* orthorhombic ordered InAs0.5Sb0.5(100) surface in Pmn2_1, 6.8 Å film: rev-vdW-DF2 ionization potential (IP) 4.91 eV
* Co2NiCu in Pmm2: GGA-PBE N(E) within ~0.4 eV of EF 1.113 states/eV per atom, spin polarization P close to the Fermi level -68.58 %, maximum local spin moment 1.638 μB
* orthorhombic nickel germanide(010) surface in Pnma, 6.9 Å film: GGA-PBEsol average distance from each atom to its closest neighbor 2.315 angstrom, film thickness (nucleus to nucleus) 5.155 angstrom, minimum interatomic distance 2.302 angstrom
* rhombohedral ordered Ge0.25Si0.75(11-20) surface in R3m, 9.7 Å film, hydrogen-capped: GGA-PBEsol theoretical Eg^dir 0.922 eV
* triclinic ordered Ga0.8Al0.2As0.8Sb0.2 in P1, neutral antimony-on-gallium antisite (SbGa) (site 1 of 4), 30-atom cell, from the pure elements: r²SCAN (remark: doubtful: it includes the strain energy of another functional's geometry) formation energy E_f 2.58 eV
* Hf2SnS6, 2D sheet: GGA-PBE ionization potential (IP) 6.49 eV
* monoclinic CoC2N2S2 in C2/m, 2D sheet, 1 layer: DFT-LDA vacuum work function 4.83 eV
* zirconia (ZrO2), thin film exposing the (101) face, about 15 Å thick: HSE06@PBE electron affinity χ 2.28 eV
* orthorhombic ordered Hf0.5Ti0.5GeSi in F222: GGA-PBEsol cell volume per atom 15.6 A^3/atom
* monoclinic ordered NiGe0.5Si0.5 in P2_1: GGA-PBE N(E) within ~0.2 eV of EF 0.371 states/eV per atom
* tetragonal VWGe2Si2 in P4/mmm: PET-OMAD-S (machine-learned potential) minimum optical phonon frequency ω_min at the Γ point (imaginary modes negative) 153.4 1/cm
* gallium(II) sulfide (GaS), 2D sheet: HSE06@PBE ionization potential (IP) 6.71 eV